| Crystal | Symmetry | Case | Theory | Result |
|---|---|---|---|---|
| orthorhombic MgZn₄SeTe₄(100) slab | #44 | 4.4 Å thick | PBE | mean distance to the nearest neighbour 2.561 Å; distance between the film's outermost nuclei 3.390 Å; shortest distance between two atoms 2.397 Å |
| epsilon-Au₃In(100) slab | - | 7.1 Å thick | PBEsol | mean distance to the nearest neighbour 2.908 Å; distance between the film's outermost nuclei 5.002 Å; shortest distance between two atoms 2.872 Å |
| CsI3 | Pnma | (001) surface, 5.2 Å film | PBE | mean distance to the nearest neighbour 3.180 Å; distance between the film's outermost nuclei 5.462 Å; shortest distance between two atoms 2.886 Å |
| tetragonal NbN(110) slab | #109 | 6.1 Å thick | r2SCAN | mean distance to the nearest neighbour 2.129 Å; distance between the film's outermost nuclei 4.997 Å; shortest distance between two atoms 2.110 Å |
| monoclinic BiBr₃ | #12 | ultrathin sheet, 2 layers thick | r2SCAN+D3(BJ) | mean distance to the nearest neighbour 2.877 Å; height between the outermost atoms 9.807 Å; mean spacing of the layers 6.465 Å |
| rhombohedral Al₅P₃Sb₂(11-20) slab | #160 | 6.1 Å thick | PBE | mean distance to the nearest neighbour 2.424 Å; distance between the film's outermost nuclei 5.008 Å; shortest distance between two atoms 2.332 Å |
| monoclinic InGaS₃(110) slab | #12 | 11.0 Å thick | r2SCAN | mean distance to the nearest neighbour 2.297 Å; distance between the film's outermost nuclei 10.29 Å; shortest distance between two atoms 2.137 Å |
| orthorhombic Co₂Cu₃(001) slab | #71 | 12.2 Å thick | PBEsol | mean distance to the nearest neighbour 2.412 Å; distance between the film's outermost nuclei 10.92 Å; shortest distance between two atoms 2.402 Å |
| cubic SnS₂(001) slab | #227 | 7.8 Å thick | PBEsol | mean distance to the nearest neighbour 2.516 Å; distance between the film's outermost nuclei 5.647 Å; shortest distance between two atoms 2.466 Å |
| rhombohedral FeCl₂ | #166 | ultrathin sheet, 3 layers thick | rev-vdW-DF2 | mean distance to the nearest neighbour 2.449 Å; height between the outermost atoms 14.63 Å; mean spacing of the layers 5.901 Å |
| wurtzite GaSb(10-10) slab | - | 15.2 Å thick | PBE | mean distance to the nearest neighbour 2.664 Å; distance between the film's outermost nuclei 13.22 Å; shortest distance between two atoms 2.605 Å |
| tetragonal LaCuOSe(100) slab | #129 | 6.1 Å thick | PBE | mean distance to the nearest neighbour 2.344 Å; distance between the film's outermost nuclei 4.471 Å; shortest distance between two atoms 2.267 Å |